Computed values

formula  system  method  result
gaseous AlH2(NEt2)  -  PBE0-D3(BJ)  Al-H bond distance, center to ligand 1.584 Å; Al-N bond distance, center to ligand 1.772 Å; IAO charge on the central Al 0.80 e; net Bader charge on the Al center 2.27 e
gaseous AlH2Ph⁺  doublet, cation of: dihydrido(phenyl)aluminium  ωB97X-D3(BJ)  central atom–ligand distance d(Al–H) 1.565 Å; central atom–ligand distance d(Al–C) 2.048 Å; C-Al-H bond angle 113 °; H-Al-H bond angle 135 °